DFT results

C2PSi5 in P1, triclinic, middle dopant–dopant configuration; AM05 (remark: doubtful: it includes the strain energy of another functional's geometry); pairwise interaction energy ΔE_int (positive = repulsive): -0.180 eV
Cd5S3Se2 in Cm, monoclinic; DFT-PBE; shortest interatomic distance d_min: 2.565 Å
ZrMo2O8 (zirconium(IV) molybdate) in P-3m1, trigonal; DFT-HSE06; computed band gap: 4.55 eV
AgPbY(10-10) slab in P-62m, hexagonal, 13.1 Å thick film; DFT-PBE (remark: doubtful); D(E) averaged from about 0.2 eV below to about 0.2 eV above EF: 0.333 states/eV per atom
InP (indium monophosphide), (110)-oriented film, ~8 Å thick, outermost P replaced by N; HSE06@PBE; computed band gap: 0.28 eV
Cu2HgZn in Pmmm, orthorhombic; PET-MAD-S 1.6 (machine-learned potential); V/N: 14.3 Å^3/atom
BiVC2 in P3m1; rev-vdW-DF2 (remark: doubtful: it includes the strain energy of another functional's geometry); formation energy per atom: 0.79 eV/atom
MnS (manganous sulfide) in Fm-3m, cubic, Cr replacing Mn, 25% Cr-doped; WC (remark: not the ground state); D(E) averaged from about 0.4 eV below to about 0.4 eV above EF: 1.152 states/eV per atom; spin polarisation near the Fermi level: -3.52 %; total spin moment per cell: 12.12 Bohr magnetons; maximum spin magnetic moment on a single atom: 3.671 Bohr magnetons
NiRu in P4/mmm, (110) surface, 9.0 Å film; DFT-PBEsol; mean distance to the closest neighbouring atom: 2.495 Å; film thickness t from the outermost nuclear positions: 7.114 Å; shortest interatomic distance d_min: 2.468 Å
δ′-Ti2N in I41/amd, neutral N vacancy, 30-atom cell; DFT-PBE; D(E) averaged from about 0.4 eV below to about 0.4 eV above EF: 0.584 states/eV per atom
CrRu2Zr(1 1 0) slab in P4/mmm, tetragonal, 8.9 Å thick film; DFT-PBE; D(E) averaged from about 0.2 eV below to about 0.2 eV above EF: 1.242 states/eV per atom; spin polarisation near the Fermi level: 39.47 %; maximum spin magnetic moment on a single atom: 2.484 Bohr magnetons
SSb6Se4Te4 in Cm, monoclinic, freestanding sheet, 1L; r2SCAN+D3(BJ); CBM effective mass: 0.14 m₀
NiTe (nickel monotelluride), (10-10)-oriented film, ~14 Å thick, outermost Te replaced by S; DFT-PBEsol; D(E) averaged from about 0.2 eV below to about 0.2 eV above EF: 0.663 states/eV per atom
NbS2Se4TaW, freestanding sheet; DFT-PBEsol (remark: doubtful); EA: 5.33 eV
CsI3 (caesium triiodide) in Pnma, orthorhombic, (0 0 1) slab, 5.2 Å thick film; DFT-HSE06; E_vac − E_VBM: 6.86 eV
HfSe2 (hafnium(IV) selenide) in P-3m1, trigonal, P replacing Se, doped with 5.56% phosphorus and biaxially strained by -3% in the (0001) plane; PBE+D3(BJ); length of lattice vector a: 3.604 Å; c lattice constant: 6.091 Å; average bond length at the dopant site (3 nearest neighbors): 2.526 Å; ΔV/V (per-atom volumes): -0.718 %
BiSb3Te6 in Pm, monoclinic, freestanding sheet, 1L; PBE+D3(BJ); EA: 4.19 eV
CsF6GeRb in F-43m, cubic; DFT-PBE; transverse elastic wave velocity in the polycrystal: 1.286 km/s; ΘD (elastic): 157.6 K
rock-salt ZrN in Fm-3m, (001) surface, 11.4 Å film; WC (remark: doubtful: it includes the strain energy of another functional's geometry); surface energy σ: 1.62 J m⁻²
zincblende boron monophosphide(1 1 0) slab, 4.8 Å thick film; DFT-HSE06 (remark: doubtful: the step to a band edge, which was taken from another method's bands, may not hold here); computed band gap: 0.23 eV [experiment: bulk BP (adamantine, F-43m): band gap 2.0 eV (300 K)]
CN2Ta3(0 1 0) slab in Amm2, orthorhombic, 13.8 Å thick film; RPBE; workfunction: 4.07 eV
VOBr (vanadium(III) oxide bromide) in Pmmn, orthorhombic, freestanding sheet, 1L; r2SCAN+rVV10; EA: 5.22 eV
CdSe (cadmium(II) selenide), (10-10)-oriented film, ~11 Å thick; WC; EA: 4.50 eV
Ti2PtPdSi2 in Pmn21, (100) surface, 7.6 Å film; RPBE; computed band gap: 0.00 eV